Calculated properties

tetragonal hafnium selenide HfSe2 [P4_2/mnm] / PET-OMat-S+D3(BJ) (machine-learned potential) (remark: without LO-TO splitting) / ω_max(Γ) 249 cm⁻¹
trigonal cobalt silicide CoSi2 [P-3m1], at p = 4 GPa / DFT (PBEsol) / cell length a 2.755 Å / cell parameter along the c axis 5.317 Å / density ρ 5.468 g/cm^3 / avg. NN distance r_NN 2.295 Å / average distance from the Si site to its 3 nearest neighbors 2.295 Å; vs measured: CoSi2 (cubic, Fm-3m) at ambient pressure: density 4.95 g/cm³
TiCoAl2 [P3m1] / EAM (force field) (remark: doubtful: it relaxed to a cell whose proportions differ from the given one's by over 8%; without LO-TO splitting) / ω_max(Γ) 300 cm⁻¹
ScGaB2N4 [P-42m], +0.8% uniaxial strain along [110] / SevenNet-0 (machine-learned potential) / strain energy 0.556 meV per atom / σ_uniaxial (tensile > 0) 2.444 GPa
orthorhombic GeSi5 [Imm2] / DFT (PBEsol) / calculated lowest direct bandgap 0.918 eV
NbReSi [P-62m] / PET-OMat-S (machine-learned potential) / formation enthalpy -0.50 eV per atom
Ta2NbWC3 [R3m], at 10 GPa / LAK / N(E) within ~0.2 eV of E_F 0.207 states/eV per atom
rutile TiO2 [P42/mnm], at 12 GPa / GFN1-xTB (tight binding) / electron effective mass m* 1.00 mₑ; vs measured: TiO2 (anatase, I41/amd) at ambient pressure: electron mass 1 m_e (single crystal)